* aqueous cleavage of the Si-O bond of Si(CH3)(OH)2-OSiH3 (a cluster model of a low-k organosilicate) by HO2⁻ (keeping its O-O bond), microsolvated by 3 extra waters, 1 mol/L etchant, associative route: ωB97M-V/C-PCM//B3LYP-D4 (remark: this method missed its lab check) G(reactant complex) − G(separated reactants) at 25 °C -15.0 kJ mol⁻¹, free energy of the Si–O bond-forming transition state TS1 relative to the isolated reactants at 25 °C 21.7 kJ mol⁻¹, Gibbs free energy of the intermediate (adduct) relative to the separated reactants at 25 °C 13.0 kJ mol⁻¹, Gibbs free energy of TS2 (Si–O bond cleavage) relative to the separated reactants at 25 °C 45.8 kJ mol⁻¹, Gibbs free energy change from the separated reactants to the product complex at 25 °C -2.2 kJ mol⁻¹
* W-O bond breaking by OH⁻(aq) in WO3 modeled as a WO2(OH)-OWO2OH cluster, 1 further explicit water, etchant at 1 mol/L, hydrolysis: r2SCAN-D4/SMD//B3LYP-D4 (remark: this method missed its lab check; includes the metal's uptake of water; the metal may hold too few waters; with so few waters the separated reactants lie too high, so the etchant seems too reactive; forms with a further bridge, which can be much lower, were left out) G(reactant complex) − G(separated reactants) at 25 °C -122.9 kJ mol⁻¹, Gibbs free energy of activation for W–O bond cleavage at 25 °C relative to the separated reactants -111.5 kJ mol⁻¹, Gibbs free energy change from the separated reactants to the product complex at 25 °C -119.5 kJ mol⁻¹
* hydrolytic cleavage of the silicon–tin bond of the SiGeSn model compound SiH3-SnH3 by H2O in an aqueous medium, pure water, 3 explicit water molecules added, direct reaction, no adduct formed: PBE0-D3(BJ)/SMD//B3LYP-D4 (remark: this method missed its lab check) G(reactant complex) − G(separated reactants) at 25 °C 18.6 kJ mol⁻¹, relative free energy of the first TS at 25 °C (Si–O formation, Si–Sn rupture and H transfer, separated reactants taken as zero) 73.8 kJ mol⁻¹, Gibbs free energy of the intermediate (bond cleaved, new group on the central atom) relative to the separated reactants at 25 °C 52.6 kJ mol⁻¹, Gibbs energy ΔG at 25 °C of transition state 2 (2 hydrogen transfers) referenced to infinitely separated reactants 67.4 kJ mol⁻¹, Gibbs free energy change from the separated reactants to the product complex at 25 °C -19.9 kJ mol⁻¹
* aqueous Si-O scission with HF as the etching species (Si(OSiH3)(OH)2-OSiH3 cluster for SiO2), microsolvated by 2 extra waters, 1 mol/L etchant, associative route: PBE0-D3(BJ)/SMD//B3LYP-D4 (remark: this method missed its lab check) G(reactant complex) − G(separated reactants) at 25 °C 18.7 kJ mol⁻¹, ΔG(separated reactants → TS1) for Si-F formation with 2 H transfers at 25 °C 67.5 kJ mol⁻¹, Gibbs free energy of the first intermediate (adduct) relative to the separated reactants at 25 °C 49.9 kJ mol⁻¹, ΔG(separated reactants → adduct Int2) at 25 °C 45.8 kJ mol⁻¹, Gibbs free energy of TS3 (Si-O bond cleavage) relative to the separated reactants at 25 °C 48.9 kJ mol⁻¹, Gibbs free energy change from the separated reactants to the product complex at 25 °C 12.3 kJ mol⁻¹
* the aqueous cleavage of the Si-C bond of Si(OH)3-CH2Cl (a cluster model of a low-k film, as made or after a plasma) by OH⁻, 3 further explicit waters, etchant at 1 mol/L, associative path: r2SCAN-D4/SMD//B3LYP-D4 (remark: this method missed its lab check) G(reactant complex) − G(separated reactants) at 25 °C -19.6 kJ mol⁻¹, G(TS1) − G(separated reactants) for Si–O bond formation with H transfer at 25 °C 35.2 kJ mol⁻¹, Gibbs free energy of the intermediate (adduct) relative to the separated reactants at 25 °C 12.0 kJ mol⁻¹, ΔG(isolated reactants → transition state 2) for Si–C cleavage accompanied by H transfer at 25 °C 78.2 kJ mol⁻¹, Gibbs free energy change from the separated reactants to the product complex at 25 °C -113.4 kJ mol⁻¹
* Ge(GeH3)2F-GeH3 + F⁻ reaction in water (Ge-Ge cleavage, Ge cluster model), microsolvated by 3 extra waters, 1 mol/L etchant, associative route: ωB97M-V/C-PCM//B3LYP-D4 (remark: this method missed its lab check) G(reactant complex) − G(separated reactants) at 25 °C 43.7 kJ mol⁻¹, Gibbs free energy of the first intermediate (adduct) relative to the separated reactants at 25 °C 12.1 kJ mol⁻¹, ΔG(IM2) relative to isolated reactants (bond cleaved, new group on central atom, T = 25 °C) 103.4 kJ mol⁻¹, Gibbs free energy of TS3 (H transfer) relative to the separated reactants at 25 °C 115.2 kJ mol⁻¹, Gibbs free energy change from the separated reactants to the product complex at 25 °C 12.5 kJ mol⁻¹
* aqueous cleavage of the Si-H bond of Si(OSiH3)3-H (a cluster model of silicon's native oxide) by acid hydrolysis with H3O⁺, microsolvated by 3 extra waters, 1 mol/L etchant, associative route: LC-ωPBE-D3(BJ)/SMD//B3LYP-D4 (remark: this method missed its lab check; probably too high, as the hydronium must stay beside the bond) G(reactant complex) − G(separated reactants) at 25 °C 40.9 kJ mol⁻¹, free energy of the Si–O bond-forming transition state TS1 relative to the isolated reactants at 25 °C 100.0 kJ mol⁻¹, Gibbs free energy of the intermediate (adduct) relative to the separated reactants at 25 °C 96.1 kJ mol⁻¹, G_rel of TS2 (Si-H scission, 2 H transfers, T = 25 °C, isolated reactants as zero) 140.8 kJ mol⁻¹, Gibbs free energy change from the separated reactants to the product complex at 25 °C -36.1 kJ mol⁻¹
* reaction of H3O⁺(aq) with the HfO2 model cluster Hf(OH)2F-OHf(OH)3 that hydrolyzes the Hf–O bond, 3 additional explicit water molecules, 1 M etchant, hydrolysis: r2SCAN-D4/SMD//B3LYP-D4 (remark: this method missed its lab check; includes the metal's uptake of water; the metal may hold too few waters; forms with a further bridge, which can be much lower, were left out) G(reactant complex) − G(separated reactants) at 25 °C -130.2 kJ mol⁻¹, Gibbs free energy of activation for Hf–O bond cleavage at 25 °C relative to the separated reactants -71.6 kJ mol⁻¹, Gibbs free energy change from the separated reactants to the product complex at 25 °C -90.8 kJ mol⁻¹
* the aqueous cleavage of the Si-O bond of Si(OH)3-OSi(OH)F2 (a cluster model of SiO2) by HF with H3O⁺, 3 further explicit waters, etchant at 1 mol/L, its parts already together, associative path: r2SCAN-D4/SMD//B3LYP-D4 (remark: this method missed its lab check) G(reactant complex) − G(separated reactants) at 25 °C 17.7 kJ mol⁻¹, ΔG(separated reactants → TS1) for Si-F formation with 2 H transfers at 25 °C 53.0 kJ mol⁻¹, Gibbs free energy of the first intermediate (adduct) relative to the separated reactants at 25 °C 12.2 kJ mol⁻¹, ΔG(separated reactants → adduct Int2) at 25 °C 22.1 kJ mol⁻¹, relative Gibbs energy of TS3 (Si-O scission and H transfer, 25 °C, separated reactants = 0) 34.4 kJ mol⁻¹, Gibbs free energy change from the separated reactants to the product complex at 25 °C 2.3 kJ mol⁻¹
* the aqueous cleavage of the Al-N bond of [Al(OH)3-NH2]⁻ (a cluster model of AlN in an alkali) by F⁻, 3 further explicit waters, etchant at 1 mol/L, a path on which the metal first binds the new group: ωB97M-V/SMD//B3LYP-D4 (remark: this method missed its lab check; continuum solvation is poor at so high a charge; includes the metal's uptake of water; the metal may hold too few waters) G(reactant complex) − G(separated reactants) at 25 °C -9.8 kJ mol⁻¹, free energy of the Al–F bond-forming transition state TS1 relative to the isolated reactants at 25 °C 28.9 kJ mol⁻¹, Gibbs free energy of the intermediate (bond intact, new non-water ligand on the metal) relative to the separated reactants at 25 °C -4.6 kJ mol⁻¹, Gibbs free energy of TS2 (Al–N bond cleavage) relative to the separated reactants at 25 °C 4.4 kJ mol⁻¹, Gibbs free energy change from the separated reactants to the product complex at 25 °C -15.1 kJ mol⁻¹
* the aqueous cleavage of the Si-As bond of Si(OH)3-AsH2 (a cluster model of arsenic-doped silicon) by HF2⁻, 3 further explicit waters, etchant at 1 mol/L, associative path: r2SCAN-D4/SMD//B3LYP-D4 (remark: this method missed its lab check) G(reactant complex) − G(separated reactants) at 25 °C -0.7 kJ mol⁻¹, free energy of the Si–F bond-forming transition state TS1 relative to the isolated reactants at 25 °C 59.3 kJ mol⁻¹, Gibbs free energy of the first intermediate (adduct) relative to the separated reactants at 25 °C 27.5 kJ mol⁻¹, ΔG(IM2) relative to isolated reactants (bond cleaved, new group on central atom, T = 25 °C) -1.7 kJ mol⁻¹, Gibbs free energy change from the separated reactants to the product complex at 25 °C -88.0 kJ mol⁻¹
* Si–Si bond oxidation in Si(OH)3-SiH3 (Si cluster model) by aqueous HO2⁻, 1 further explicit water, etchant at 1 mol/L, multistep oxidation: DLPNO-CCSD(T)/CBS//B3LYP-D4 plus ωB97M-V/SMD solvation (remark: this method missed its lab check; with so few waters the separated reactants lie too high, so the etchant seems too reactive) G(reactant complex) − G(separated reactants) at 25 °C -14.3 kJ mol⁻¹, free energy of the Si–O bond-forming transition state TS1 relative to the isolated reactants at 25 °C 8.2 kJ mol⁻¹, Gibbs free energy of the intermediate (adduct) relative to the separated reactants at 25 °C -10.1 kJ mol⁻¹, ΔG‡ of TS2 for Si–O formation with Si–Si cleavage, O–O cleavage and H transfer at 25 °C, measured from the separated reactants 2.8 kJ mol⁻¹, Gibbs free energy change from the separated reactants to the product complex at 25 °C -566.5 kJ mol⁻¹
* Ge-H bond cleavage in GeH(SiH3)2-H (SiGe cluster model) by aqueous HF2⁻, direct mechanism with no adduct intermediate, 3 additional explicit waters, etchant concentration 1 mol/L: ωB97M-V/C-PCM//B3LYP-D4 (remark: this method missed its lab check) G(reactant complex) − G(separated reactants) at 25 °C 32.8 kJ mol⁻¹, Gibbs energy of the transition state relative to the separated reactants (2 Ge-F bonds form, Ge-H breaks and H transfer, 25 °C) 139.7 kJ/mol, Gibbs free energy change from the separated reactants to the product complex at 25 °C 26.5 kJ mol⁻¹
* the aqueous cleavage of the Si-N bond of Si(NHSiH3)(NH2)2-NHSiH3 (a cluster model of silicon nitride) by OH⁻, 3 further explicit waters, etchant at 1 mol/L, associative path: ωB97M-V/C-PCM//B3LYP-D4 (remark: this method missed its lab check) G(reactant complex) − G(separated reactants) at 25 °C 35.2 kJ mol⁻¹, free energy of the Si–O bond-forming transition state TS1 relative to the isolated reactants at 25 °C 61.1 kJ mol⁻¹, Gibbs free energy of the first intermediate (adduct) relative to the separated reactants at 25 °C 35.8 kJ mol⁻¹, ΔG of TS2 vs. separated reactants (H transfer, 25 °C) 66.4 kJ mol⁻¹, ΔG(separated reactants → adduct Int2) at 25 °C 55.4 kJ mol⁻¹, Gibbs free energy change from the separated reactants to the product complex at 25 °C -4.7 kJ mol⁻¹
* Si nitride Si-N scission by H3PO4 (Si(NHSiH3)(OH)2-NHSiH3 cluster, aqueous phase), microsolvated by 3 extra waters, 1 mol/L etchant, associative route: PBE0-D3(BJ)/SMD//B3LYP-D4 (remark: this method missed its lab check) G(reactant complex) − G(separated reactants) at 25 °C 13.3 kJ mol⁻¹, free energy of the Si–O bond-forming transition state TS1 relative to the isolated reactants at 25 °C 41.2 kJ mol⁻¹, Gibbs free energy of the intermediate (adduct) relative to the separated reactants at 25 °C 2.6 kJ mol⁻¹, Gibbs free energy of TS2 (Si–N bond cleavage) relative to the separated reactants at 25 °C 18.2 kJ mol⁻¹, Gibbs free energy change from the separated reactants to the product complex at 25 °C -41.9 kJ mol⁻¹
* the aqueous cleavage of the Si-N bond of Si(NHSiH3)2F-NHSiH3 (a cluster model of silicon nitride) by H2SO4, 3 further explicit waters, etchant at 1 mol/L, its parts already together, associative path: ωB97M-V/C-PCM//B3LYP-D4 (remark: this method missed its lab check) G(reactant complex) − G(separated reactants) at 25 °C 7.3 kJ mol⁻¹, ΔG(separated reactants → TS1) for Si-O formation with 2 H transfers at 25 °C 13.4 kJ mol⁻¹, Gibbs free energy of the intermediate (adduct) relative to the separated reactants at 25 °C 4.2 kJ mol⁻¹, Gibbs free energy of TS2 (Si–N bond cleavage) relative to the separated reactants at 25 °C 15.1 kJ mol⁻¹, Gibbs free energy change from the separated reactants to the product complex at 25 °C -65.4 kJ mol⁻¹
* the aqueous cleavage of the Si-H bond of Si(SiH3)3-H (a cluster model of silicon) by water (helped by ethylenediamine), 3 further explicit waters, etchant at 1 mol/L, associative path: ωB97M-V/SMD//B3LYP-D4 (remark: this method missed its lab check) G(reactant complex) − G(separated reactants) at 25 °C 23.7 kJ mol⁻¹, free energy of the Si–O bond-forming transition state TS1 relative to the isolated reactants at 25 °C 72.3 kJ mol⁻¹, Gibbs free energy of the intermediate (adduct) relative to the separated reactants at 25 °C 58.1 kJ mol⁻¹, free energy of the Si–H cleavage/H-transfer transition state TS2 at 25 °C relative to the reactants at infinite separation 90.5 kJ mol⁻¹, Gibbs free energy change from the separated reactants to the product complex at 25 °C -20.9 kJ mol⁻¹
* Si-O bond breaking by H2O, with assistance from HF, in the water-solvated Si(OH)3-OSiH3 cluster model of SiO2, microsolvated by 3 extra waters, 1 mol/L etchant, associative route: ωB97M-V/C-PCM//B3LYP-D4 (remark: this method missed its lab check) G(reactant complex) − G(separated reactants) at 25 °C 34.2 kJ mol⁻¹, free energy of the Si–O bond-forming transition state TS1 relative to the isolated reactants at 25 °C 61.7 kJ mol⁻¹, Gibbs free energy of the first intermediate (adduct) relative to the separated reactants at 25 °C 64.0 kJ mol⁻¹, ΔG(separated reactants → adduct Int2) at 25 °C 96.5 kJ mol⁻¹, relative free energy ΔG of the adduct INT3 at 25 °C with the separated reactants as reference 81.1 kJ mol⁻¹, Gibbs free energy change from the separated reactants to the product complex at 25 °C 40.0 kJ mol⁻¹
* aqueous cleavage of the Ge-Si bond of Ge(OSiH3)2(SiH3)-SiH3 (a cluster model of SiGe under its native oxide) by water, pure water, 3 explicit water molecules added, direct reaction, no adduct formed: ωB97M-V/C-PCM//B3LYP-D4 (remark: this method missed its lab check) G(reactant complex) − G(separated reactants) at 25 °C 30.3 kJ mol⁻¹, relative free energy of the first TS at 25 °C (Ge–O formation, Ge–Si rupture and H transfer, separated reactants taken as zero) 171.1 kJ mol⁻¹, Gibbs free energy of the intermediate (bond cleaved, new group on the central atom) relative to the separated reactants at 25 °C 166.8 kJ mol⁻¹, Gibbs free energy change from the separated reactants to the product complex at 25 °C -1.6 kJ mol⁻¹
* the aqueous cleavage of the Si-Si bond of Si(SiH3)2(OH)-SiH3 (a cluster model of silicon) by F⁻, no further explicit waters, etchant at 1 mol/L, associative path: LC-ωPBE-D3(BJ)/SMD//B3LYP-D4 (remark: this method missed its lab check; with so few waters the separated reactants lie too high, so the etchant seems too reactive) G(reactant complex) − G(separated reactants) at 25 °C -34.4 kJ mol⁻¹, free energy of the Si–F bond-forming transition state TS1 relative to the isolated reactants at 25 °C -5.9 kJ mol⁻¹, Gibbs free energy of the first intermediate (adduct) relative to the separated reactants at 25 °C -30.6 kJ mol⁻¹, G(TS2) − G(separated reactants) for the Si–Si bond-breaking step at 25 °C 8.1 kJ mol⁻¹, ΔG(IM2) relative to isolated reactants (bond cleaved, new group on central atom, T = 25 °C) -2.6 kJ mol⁻¹, Gibbs free energy of TS3 (H transfer) relative to the separated reactants at 25 °C -3.1 kJ mol⁻¹
* Si-O cleavage by aqueous HF/H3PO4 in a Si(OH)3-OSiH3 cluster representing SiO2, associative mechanism, 3 additional explicit waters, preformed etchant complex at 1 mol/L: ωB97M-V/C-PCM//B3LYP-D4 (remark: this method missed its lab check) G(reactant complex) − G(separated reactants) at 25 °C 27.8 kJ mol⁻¹, free energy of the Si–F bond-forming transition state TS1 relative to the isolated reactants at 25 °C 58.6 kJ mol⁻¹, Gibbs free energy of the first intermediate (adduct) relative to the separated reactants at 25 °C 36.1 kJ mol⁻¹, ΔG(separated reactants → adduct Int2) at 25 °C 47.4 kJ mol⁻¹, Gibbs free energy change from the separated reactants to the product complex at 25 °C 32.3 kJ mol⁻¹
* the aqueous cleavage of the Si-N bond of Si(OH)2-NH in the ring Si(OH)2NH(SiH2NH)2 (a cluster model of silicon nitride) by acid hydrolysis with H3O⁺, 3 further explicit waters, etchant at 1 mol/L, associative path: LC-ωPBE-D3(BJ)/SMD//B3LYP-D4 (remark: this method missed its lab check) G(reactant complex) − G(separated reactants) at 25 °C 19.0 kJ mol⁻¹, free energy of the Si–O bond-forming transition state TS1 relative to the isolated reactants at 25 °C 36.9 kJ mol⁻¹, Gibbs free energy of the first intermediate (adduct) relative to the separated reactants at 25 °C 24.4 kJ mol⁻¹, ΔG(separated reactants → adduct Int2) at 25 °C 43.2 kJ mol⁻¹, Gibbs free energy change from the separated reactants to the product complex at 25 °C -44.9 kJ mol⁻¹
* breaking of the Si-Ge bond in a cluster model of SiGe, SiH(GeH3)(OH)-GeH3, on reaction with F⁻ in the aqueous phase, microsolvated by 3 extra waters, 1 mol/L etchant, associative route: LC-ωPBE-D3(BJ)/SMD//B3LYP-D4 (remark: this method missed its lab check) G(reactant complex) − G(separated reactants) at 25 °C 23.3 kJ mol⁻¹, free energy of the Si–F bond-forming transition state TS1 relative to the isolated reactants at 25 °C 47.6 kJ mol⁻¹, Gibbs free energy of the first intermediate (adduct) relative to the separated reactants at 25 °C 37.8 kJ mol⁻¹, Gibbs free energy of TS2 (Si–Ge bond cleavage) relative to the separated reactants at 25 °C 61.2 kJ mol⁻¹, ΔG(IM2) relative to isolated reactants (bond cleaved, new group on central atom, T = 25 °C) 54.3 kJ mol⁻¹, Gibbs free energy of TS3 (H transfer) relative to the separated reactants at 25 °C 57.9 kJ mol⁻¹
* the aqueous cleavage of the Ga-O bond of Ga(OH)2(H2O)-OIn(OH)2(H2O) (a cluster model of an oxide of In, Ga, Zn or Sn, such as IGZO or ITO) by HF, 3 further explicit waters, etchant at 1 mol/L, a path on which the metal first binds the new group: r2SCAN-D4/SMD//B3LYP-D4 (remark: this method missed its lab check; includes the metal's uptake of water; the metal may hold too few waters; forms with a further bridge, which can be much lower, were left out) G(reactant complex) − G(separated reactants) at 25 °C -77.6 kJ mol⁻¹, free energy of the Ga–F bond-forming transition state TS1 relative to the isolated reactants at 25 °C -50.0 kJ mol⁻¹, Gibbs free energy of the intermediate (bond intact, new non-water ligand on the metal) relative to the separated reactants at 25 °C -76.4 kJ mol⁻¹, Gibbs free energy of TS2 (Ga–O bond cleavage) relative to the separated reactants at 25 °C -47.7 kJ mol⁻¹, Gibbs free energy change from the separated reactants to the product complex at 25 °C -58.2 kJ mol⁻¹
* the aqueous cleavage of the Ge-O bond of Ge(OH)3-OSiH3 (a cluster model of SiGe's oxide) by HF with H3O⁺, 3 further explicit waters, etchant at 1 mol/L, its parts already together, associative path: DLPNO-CCSD(T)/CBS//B3LYP-D4 plus ωB97M-V/SMD solvation (remark: this method missed its lab check) G(reactant complex) − G(separated reactants) at 25 °C 32.4 kJ mol⁻¹, G(TS1) − G(separated reactants) for Ge–F bond formation with H transfer at 25 °C 47.4 kJ mol⁻¹, Gibbs free energy of the first intermediate (adduct) relative to the separated reactants at 25 °C 45.9 kJ mol⁻¹, ΔG(separated reactants → adduct Int2) at 25 °C 31.3 kJ mol⁻¹, Gibbs free energy of TS3 (Ge-O bond cleavage) relative to the separated reactants at 25 °C 30.4 kJ mol⁻¹, Gibbs free energy change from the separated reactants to the product complex at 25 °C 25.3 kJ mol⁻¹
* splitting of the silicon model compound Si(SiH3)2(OH)-SiH3 at the Si-Si bond by HF in water, microsolvated by 4 extra waters, 1 mol/L etchant, associative route: ωB97M-V/SMD//B3LYP-D4 (remark: this method missed its lab check) G(reactant complex) − G(separated reactants) at 25 °C 24.4 kJ mol⁻¹, free energy of the Si–F bond-forming transition state TS1 relative to the isolated reactants at 25 °C 68.8 kJ mol⁻¹, Gibbs free energy of the first intermediate (adduct) relative to the separated reactants at 25 °C 58.4 kJ mol⁻¹, G(TS2) − G(separated reactants) for the Si–Si bond-breaking step at 25 °C 90.2 kJ mol⁻¹, ΔG(IM2) relative to isolated reactants (bond cleaved, new group on central atom, T = 25 °C) 80.8 kJ mol⁻¹, Gibbs free energy of TS3 (H transfer) relative to the separated reactants at 25 °C 83.1 kJ mol⁻¹
* silicon–hydrogen bond hydrolysis by liquid water for silicon modeled as a SiH(SiH3)2-H cluster, 1 further explicit water, in pure water, direct path with no adduct: ωB97M-V/C-PCM//B3LYP-D4 (remark: this method missed its lab check) G(reactant complex) − G(separated reactants) at 25 °C 26.2 kJ mol⁻¹, relative Gibbs free energy of the TS for Si–O formation, Si–H cleavage and 2 H transfers at 25 °C (separated reactants = 0) 166.7 kJ mol⁻¹, Gibbs free energy change from the separated reactants to the product complex at 25 °C -26.0 kJ mol⁻¹
* H3O⁺-promoted hydrolysis of the Si–N bond of the Si3N4 model cluster Si(NH2)2F-NHSiH3 in water, no further explicit waters, etchant at 1 mol/L, associative path: DLPNO-CCSD(T)/CBS//B3LYP-D4 plus ωB97M-V/SMD solvation (remark: this method missed its lab check; with so few waters the separated reactants lie too high, so the etchant seems too reactive) G(reactant complex) − G(separated reactants) at 25 °C -67.2 kJ mol⁻¹, G(TS1) − G(separated reactants) for Si–O bond formation with H transfer at 25 °C 0.8 kJ mol⁻¹, Gibbs free energy of the first intermediate (adduct) relative to the separated reactants at 25 °C -136.7 kJ mol⁻¹, ΔG of TS2 vs. separated reactants (H transfer, 25 °C) 0.5 kJ mol⁻¹, ΔG(separated reactants → adduct Int2) at 25 °C -114.6 kJ mol⁻¹, Gibbs free energy of TS3 (Si-N bond cleavage) relative to the separated reactants at 25 °C -81.4 kJ mol⁻¹
* the aqueous oxidation of the Si-Si bond of Si(SiH3)(OH)2-SiH3 (a cluster model of silicon) by peracetic acid, 3 further explicit waters, etchant at 1 mol/L, multistep oxidation: r2SCAN-D4/SMD//B3LYP-D4 (remark: this method missed its lab check) G(reactant complex) − G(separated reactants) at 25 °C 7.4 kJ mol⁻¹, ΔG(separated reactants → TS1) for Si-O formation with 3 H transfers at 25 °C 56.8 kJ mol⁻¹, Gibbs free energy of the intermediate (adduct) relative to the separated reactants at 25 °C 39.7 kJ mol⁻¹, Gibbs energy of the second transition state relative to the separated reactants (2 Si-O bonds form, Si-Si breaks and O-O breaks, 25 °C) 35.2 kJ/mol, Gibbs free energy change from the separated reactants to the product complex at 25 °C -524.0 kJ mol⁻¹
* aqueous cleavage of the Si-O bond of Si((CH2)3NH2)(OH)2-OSiH3 (a cluster model of a low-k film or a silane's monolayer) by HF with H3O⁺, associative mechanism, 3 additional explicit waters, preformed etchant complex at 1 mol/L: ωB97M-V/C-PCM//B3LYP-D4 (remark: this method missed its lab check) G(reactant complex) − G(separated reactants) at 25 °C -47.3 kJ mol⁻¹, free energy of the Si–F bond-forming transition state TS1 relative to the isolated reactants at 25 °C -8.3 kJ mol⁻¹, Gibbs free energy of the first intermediate (adduct) relative to the separated reactants at 25 °C -15.9 kJ mol⁻¹, ΔG(separated reactants → adduct Int2) at 25 °C -40.3 kJ mol⁻¹, Gibbs free energy of TS3 (Si-O bond cleavage) relative to the separated reactants at 25 °C -37.5 kJ mol⁻¹, Gibbs free energy change from the separated reactants to the product complex at 25 °C -62.7 kJ mol⁻¹
* B–O bond breaking by OH⁻(aq) in the B(OH)F-OSi(OH)3 cluster model of borosilicate glass, microsolvated by 3 extra waters, 1 mol/L etchant, associative route: DLPNO-CCSD(T)/CBS//B3LYP-D4 plus ωB97M-V/SMD solvation (remark: this method missed its lab check) G(reactant complex) − G(separated reactants) at 25 °C -31.5 kJ mol⁻¹, G(TS1) − G(separated reactants) for B–O bond formation with H transfer at 25 °C -10.3 kJ mol⁻¹, Gibbs free energy of the intermediate (adduct) relative to the separated reactants at 25 °C -68.9 kJ mol⁻¹, Gibbs free energy of TS2 (B–O bond cleavage) relative to the separated reactants at 25 °C -1.7 kJ mol⁻¹, Gibbs free energy change from the separated reactants to the product complex at 25 °C -58.3 kJ mol⁻¹
* the aqueous cleavage of the Si-N bond of Si(NH2)2(OH)-N(SiH3)2 (a cluster model of silicon nitride) by water, 3 further explicit waters, in pure water, associative path: ωB97M-V/C-PCM//B3LYP-D4 (remark: this method missed its lab check) G(reactant complex) − G(separated reactants) at 25 °C 15.5 kJ mol⁻¹, ΔG(separated reactants → TS1) for Si-O formation with 2 H transfers at 25 °C 65.9 kJ mol⁻¹, Gibbs free energy of the intermediate (adduct) relative to the separated reactants at 25 °C 11.0 kJ mol⁻¹, relative Gibbs energy of TS2 at 25 °C (Si-N cleavage and 2 H transfers, separated reactants set to zero) 59.9 kJ mol⁻¹, Gibbs free energy change from the separated reactants to the product complex at 25 °C -24.5 kJ mol⁻¹